Calculated properties

the gas-phase dissociative electron attachment e⁻ + CCl2BrI → CClBrI⁻ + Cl by CCSD(T)//ωB97X-D3(BJ) (remark: not checked against measurements) → 0 K thermochemical threshold energy 0.53 eV
gas-phase ion-pair formation e⁻ + Ge(NMe2)3 → Ge(NMe2)2⁺ + NMe2⁻ + e⁻ by B2GP-PLYP-D3(BJ)//ωB97X-D3(BJ) (remark: not checked against measurements) → 0 K thermochemical threshold energy 7.94 eV